First-principles data

| crystal | space group | case | functional | electron affinity [eV] |
|---|---|---|---|---|
| HfTiO4 (hafnium titanate) | #12 | (001)-oriented surface, 19.4 Å film | DFT-PBEsol | 3.6 |
| CsCl-type CsH | Pm-3m | (110) surface, 16.3 Å film | PBE+D3(BJ) | 0.5 |